Computed values

(0001) face of wurtzite-structure ZnO after hydroxylation, carrying 5.6 OH bridges per nm², surface Zn atom (bonded to 3 O, and to O of the adsorbate; 1.4 Å below the adsorbate-free surface's top heavy atom) beside the adsorbed product of the step O-GaEt2* + H2O → O-GaEt(OH)* + C2H6 (earlier: GaEt3 binds at O-H and loses Et as C2H6), θ = 0.92 nm⁻²
functional: HSE06 ΔSCF on r2SCAN+rVV10 geometries
remark: its lab check passed, but had no case like this; the slab has an unscreened polarization field; the slab's own field lowers the top's lines by roughly 0.2 eV against the substrate's; its calibration, in a metal, may not carry over; the product may have lower forms
core-level Zn 2p3/2 binding energy (from the vacuum level of the adsorbate-free surface, calibrated to one measured line): 1024.04 eV

clean amorphous InGaZnO4, surface Zn atom (bonded to 3 O, and to N of the adsorbate; 1.5 Å below the adsorbate-free surface's top heavy atom) beside intact adsorbed Hf(NMe2)4, θ = 0.86 nm⁻²
functional: r2SCAN ΔSCF on r2SCAN+rVV10 geometries
remark: its lab check passed, but had no case like this; one small patch, and a learned potential made the glass; partly dissociated, with a bond stretched by over 18%; its calibration, in a metal, may not carry over
core-level Zn 2p3/2 binding energy (from the vacuum level of the adsorbate-free surface, calibrated to one measured line): 1027.46 eV